{"formula": "Gd6OsO12", "sg": "R-3", "case": "155Gd Mössbauer spectrum", "xc": "DFT-r2SCAN", "gadolinium isomer shift δIS (rel. to source in SmPd3 matrix) [mm/s]": 0.52}
{"formula": "Zr6B2CS3", "sg": "No. 12", "xc": "DFT-r2SCAN", "average Bader volume of Zr [Å³]": 13.1, "average Bader volume of B [Å³]": 16.9, "average Bader volume of C [Å³]": 15.7, "average Bader volume of S [Å³]": 22.0}
{"formula": "AcY2LaSe4", "sg": "No. 10", "xc": "r²SCAN+rVV10", "La 5d partial density of states at the Fermi level per eV per La atom": 0.82, "La 4f partial density of states at the Fermi level per eV per La atom": 0.23, "Y 4d partial density of states at the Fermi level per eV per Y atom": 0.59, "Ac 6d partial density of states at the Fermi level per eV per Ac atom": 0.69, "Ac 5f partial density of states at the Fermi level per eV per Ac atom": 0.16, "Se 4p partial density of states at the Fermi level per eV per Se atom": 0.067}
{"formula": "La2SiO4I2", "sg": "No. 2", "xc": "r²SCAN+rVV10", "elastic stiffness constant C24 [GPa]": -0.9, "elastic stiffness constant C25 [GPa]": 0.7, "elastic stiffness constant C26 [GPa]": -0.2, "elastic stiffness constant C34 [GPa]": -0.1, "elastic stiffness constant C35 [GPa]": -0.2, "elastic stiffness constant C36 [GPa]": 0.0}
{"formula": "La6ZnAl5", "sg": "Cmmm", "xc": "DFT-r2SCAN", "average Bader volume of La [Å³]": 25.5, "average Bader volume of Zn [Å³]": 26.1, "average Bader volume of Al [Å³]": 30.5}
{"formula": "Ca2MgPd2", "sg": "Immm", "xc": "DFT-r2SCAN", "ħω_p (intraband, unscreened) [eV]": 5.12, "lowest bare plasma energy over all polarisations [eV]": 4.57, "lowest bulk plasmon energy [eV]": 7.44, "localised surface plasmon Q factor (−ε1/ε2) for 633 nm light": 0.86, "solar absorptivity of the opaque material [%]": 35, "T_lum (film thickness 10 nm) [%]": 47}
{"formula": "VMgCaF6", "sg": "No. 163", "xc": "DFT-HSE06", "computed energy band gap [eV]": 3.87}
{"formula": "UTl2S3", "sg": "No. 11", "xc": "r²SCAN+rVV10 shifted to the HSE06 gap", "refractive index in the long-wavelength limit": 2.58, "high-frequency relative permittivity": 6.66, "real part of the complex refractive index at 589 nm": 2.83, "optical anisotropy Δn in the long-wavelength limit": 0.109, "Δn at 589 nm": 0.327, "lowest photon energy with direct absorption coefficient α_dir ≥ 1 μm⁻¹ [eV]": 2.19}
{"formula": "C6H7ClN2O2", "sg": "No. 2", "xc": "r²SCAN+rVV10", "elastic stiffness constant C44 [GPa]": 6.9, "elastic stiffness constant C55 [GPa]": 8.4, "elastic stiffness constant C66 [GPa]": 2.6, "elastic stiffness constant C14 [GPa]": -7.9, "elastic stiffness constant C15 [GPa]": 3.6, "elastic stiffness constant C16 [GPa]": -2.1}
{"formula": "AuCs6H3Br2", "sg": "No. 12", "xc": "r²SCAN+SOC", "spin-orbit-induced spin splitting in the valence band [meV]": 0.00, "VB spin-splitting coefficient α [eV Å]": 0.00, "spin-splitting energy ΔE (CB) [meV]": 0.00, "k-linear conduction-band spin-splitting coefficient [eV Å]": 0.00}
{"formula": "Sc3S4", "sg": "No. 65", "xc": "DFT-r2SCAN", "worst-axis ρ0λ [×10⁻¹⁶ Ω m²]": 27.3}
{"formula": "Pd4La3", "sg": "No. 148", "xc": "DFT-r2SCAN", "minimum Pd–Pd interatomic distance [Å]": 2.91, "first-neighbor distance r(La–Pd) [Å]": 2.93}
{"formula": "BeMgTe2", "sg": "No. 115", "xc": "r²SCAN+rVV10", "elastic stiffness constant C11 [GPa]": 83.2, "elastic stiffness constant C12 [GPa]": 18.9, "elastic stiffness constant C13 [GPa]": 37.5, "elastic stiffness constant C33 [GPa]": 79.8, "elastic stiffness constant C44 [GPa]": 24.9, "elastic stiffness constant C66 [GPa]": 12.9}
{"formula": "Zr4CuGe", "sg": "P4/mcc", "xc": "DFT-r2SCAN", "ε2^inter(0.5 eV)": 86, "ε2^inter(0.75 eV)": 59, "ε2^inter(1 eV)": 40, "ε2^inter(1.25 eV)": 29, "ε2^inter(1.5 eV)": 22, "ε2^inter(2 eV)": 19}
{"formula": "NpCeSbN2", "sg": "No. 107", "xc": "DFT-r2SCAN", "density of states at the Fermi energy including spin-orbit interaction [per eV per atom]": 0.72}
{"formula": "MoNa3F6", "sg": "No. 14", "xc": "r²SCAN+U", "cell volume per atom [Å³/atom]": 13.1}